{"compound": "TaCu", "space_group": "R-3m", "system": "+0.75% biaxial strain in the (0001) plane", "method": "ADP (force field)", "remark": "doubtful: it relaxed to a cell whose proportions differ from the given one's by over 8%", "energy relative to the unstrained cell [meV/atom]": 1.114, "mean in-plane stress, positive in tension [GPa]": 1.475}
{"compound": "CuAu-ordered Al0.5Ga0.5As", "system": "(110) biaxial strain, ε = -3%", "method": "PBE+D3", "energy relative to the unstrained cell [meV/atom]": 14.78, "mean in-plane stress, positive in tension [GPa]": -3.664}
{"compound": "alpha-yttrium trialuminide", "system": "(0001) biaxial strain, ε = -3.6%", "method": "DFT (r2SCAN)", "remark": "without LO-TO splitting", "top optical phonon [cm-1]": 328}
{"compound": "Ti2ZrBa3O9", "space_group": "Amm2, #38", "system": "(100) biaxial strain, ε = +2%", "method": "DFT-PBE", "mean electron mass [m_e]": 0.90}